DFT-PBEsol predicts that tetragonal Mn4 Pd3 Pt1 in I4/mmm (-1.2% uniaxial strain along [100]) has a net magnetic moment μ of 0.00 μB/atom.
LAK gives tetragonal Ga2 Sb1 Se4 in I4/m an electronic DOS in a window of about ±0.4 eV centered on the Fermi energy of 0.377 states/eV per atom.
r²SCAN+SOC gives orthorhombic Bi1 Cd1 Li2 Mg1 Sb1 in Pmm2 (+3.6% shear strain between [001] and [100]) a theoretical minimum direct energy gap of 0.380 eV.
DFT-HSE06 gives NaS2F2 in C2/m (remark: without LO-TO splitting) a highest Γ-point phonon frequency of 793 cm^-1.
DFT-PBEsol predicts that cubic rubidium hexafluoroantimonate (RbSbF6) in Fm-3m has an E_form of -2.59 eV/atom.
PET-OMat-S (machine-learned potential) gives tetragonal Mn2 Ni1 Si1 in P4/mmm (remark: without LO-TO splitting) a highest Γ-point phonon frequency of 363 cm^-1.
MACE-MPA-0 (machine-learned potential) predicts that orthorhombic Hf2 O6 Pb1 Sr1 in Imm2 (-2% uniaxial strain along [001]) has a volume per atom of 14.0 Å³ per atom.
HSE06+BSE predicts that tetragonal lithium metathioborate (LiBS2) in I-42d has an index of refraction at 589 nm (excitons included) of 2.477.
DFT-r2SCAN predicts that SrSiAs2 in I-42d has a volume per atom of 25.5 Å³ per atom.
rev-vdW-DF2 gives tetragonal Cu2 In1 S4 Si1 in I-42m (on the lattice of AuCu2SiS4) an electronic DOS in a window of about ±0.2 eV centered on the Fermi energy of 0.241 states/eV per atom.
DFT-r2SCAN gives cubic Be4 O1 Se3 in P-43m a lowest optical phonon frequency at Γ (imaginary shown as negative) of 154.7 cm^-1, an average electronic part of the relative permittivity of 5.487, an orientationally averaged refractive index in the long-wavelength limit of 2.342 and an optical birefringence (extraordinary minus ordinary) of 0.000.
DFT-HSE06 predicts that rhombohedral Mo1 Nb1 P3 V1 in R3 (-0.8% biaxial strain in the (0001) plane) has a lowest optical phonon frequency at Γ (imaginary shown as negative) of 213.8 cm^-1.
DFT-HSE06 gives MgLa2TlN in P4/mmm a volume per atom of 23.9 Å³ per atom.
SevenNet-l3i5 (machine-learned potential) gives Mg2ZrO4 in Pbam (remark: without LO-TO splitting) a highest Γ-point phonon frequency of 667 cm^-1.
DFT-PBEsol predicts that orthorhombic Ba1 Cd1 Mg1 Te3 in Cmcm has a volume per atom of 31.2 Å³ per atom.
DFT (LDA) gives orthorhombic Co2 Ir3 Rh1 Ta2 in Fmmm a theoretical VBM–CBM gap of 0.00 eV.